{"formula": "CoNi3Pd2", "sg": "C2/m", "xc": "r²SCAN", "ρ [g/cm³]": 10.10, "E_compound − E_competing phases [meV atom⁻¹]": 81, "cohesion energy [eV atom⁻¹]": 4.42, "D(EF) [per eV per atom]": 0.84}
{"formula": "Sc2Se2S", "sg": "Fddd", "xc": "r²SCAN", "ρ [g/cm³]": 4.00, "E_compound − E_competing phases [meV atom⁻¹]": 5, "cohesion energy [eV atom⁻¹]": 5.25}
{"formula": "ZnZrO3 (zinc zirconate)", "sg": "R3c", "xc": "r²SCAN", "ρ [g/cm³]": 5.81, "E_compound − E_competing phases [meV atom⁻¹]": 87, "cohesion energy [eV atom⁻¹]": 5.95}
{"formula": "Sr10As2Se7", "sg": "Pnnm", "xc": "r²SCAN", "ρ [g/cm³]": 4.32, "E_compound − E_competing phases [meV atom⁻¹]": 28, "cohesion energy [eV atom⁻¹]": 4.26}